HSE12 predicts that the (101) tetragonal Hf$_{2}$Rh$_{2}$Au surface [#127] (10.3 Å thick) (remark: doubtful: it includes the strain energy of another functional's geometry) has a surface formation energy of 1.89 J m-2.
r2SCAN+D3(BJ) predicts that the (001) monoclinic Ti$_{4}$C$_{2}$O surface [#12] (13.9 Å thick) has a surface formation energy of 2.74 J m-2.
r2SCAN meta-GGA gives the (100) surface of BaTiNiAs2 [I-4m2] (8.0 Å film) a surface formation energy of 1.06 J m-2.
r2SCAN meta-GGA predicts that the (11-20) rhombohedral CoPt$_{2}$Ni$_{2}$ surface [#160] (5.3 Å thick) has a surface formation energy of 2.05 J m-2.